First-principles data

We ran PBEsol on HSE06 geometries on C on Al's site next to F on O's site in alpha-Al2O3 (space group R-3c) (charge +3, spin 1/2, about C1 symmetry, nucleus: Al with 5 O at 1.81 to 2.00 Å, 2.0 Å from the atom with the most spin) (remark: the isotropic part lacks core polarization) and found that its isotropic hyperfine parameter a for ²⁷Al is -11.7 MHz and its ²⁷Al anisotropic hyperfine constant b (A∥ = a + 2b) is 0.61 MHz.
When the S<sub>N</sub>-Zn<sub>Al</sub> complex in wurtzite aluminium nitride (charge +1, spin 1/2, about Cs symmetry, nucleus: Al with 4 N at 1.87 to 1.91 Å, 1.91 Å from the atom with the most spin, mean of 2 alike) is calculated with r2SCAN on HSE06 geometries (remark: the isotropic part lacks core polarization), the isotropic hyperfine parameter a for ²⁷Al is -20.8 MHz and the ²⁷Al anisotropic hyperfine constant b (A∥ = a + 2b) is 0.75 MHz.